Computed values

compound  space group  case  method  remark  result
monoclinic zirconia  P21/c  Nb_Zr-H_i complex, most stable configuration of each charge state  r2SCAN  the supercell may bias an open shell's anisotropy; not checked against measurements  lowest principal value of the force dipole tensor at defect charge q = +1, Fermi level at the top of the valence band (positive when it dilates the crystal) -5.4 eV; intermediate principal double-force moment of the defect (elastic dipole, positive = expansive), charge +1, Fermi level at the top of the valence band -3.0 eV; most positive principal value of the elastic dipole tensor for charge state +1, Fermi level pinned at the VBM (positive for an expansive defect) 1.7 eV
ZrSiO4 (zirconium silicate)  I41/amd  La_Zr-H_i complex, most stable configuration of each charge state  HSE06  not checked against measurements  minimum principal component of the elastic dipole tensor for q = 0 (positive = expansive) 22.9 eV; P2 (q = 0), elastic dipole tensor eigenvalue with P1 ≤ P2 ≤ P3 (positive for expansion) 26.1 eV; largest eigenvalue of the defect force-dipole tensor at charge 0 (positive when the defect expands the lattice) 30.5 eV
GaN (gallium nitride)  -  P_N-Li_i complex, most stable configuration of each charge state  HSE06  not checked against measurements  lowest principal value of the force dipole tensor at defect charge q = +1, Fermi level at the top of the valence band (positive when it dilates the crystal) 22.4 eV; intermediate principal double-force moment of the defect (elastic dipole, positive = expansive), charge +1, Fermi level at the top of the valence band 23.9 eV; most positive principal value of the elastic dipole tensor for charge state +1, Fermi level pinned at the VBM (positive for an expansive defect) 24.5 eV
cubic Y2O3  Ia-3  Hf on Y's site next to interstitial O, in its lowest form at each charge  r2SCAN  the supercell may bias an open shell's anisotropy; unreliable, as a carrier is only weakly bound; not checked against measurements  lowest principal value of the force dipole tensor at defect charge q = -2, Fermi level at the top of the valence band (positive when it dilates the crystal) 0.8 eV; intermediate principal double-force moment of the defect (elastic dipole, positive = expansive), charge -2, Fermi level at the top of the valence band 4.4 eV; most positive principal value of the elastic dipole tensor for charge state -2, Fermi level pinned at the VBM (positive for an expansive defect) 5.0 eV